{"compound": "NiSnGe", "space_group": "F4̄3m, #216", "method": "PBEsol+DMFT", "calculated bandgap energy [eV]": 0.00}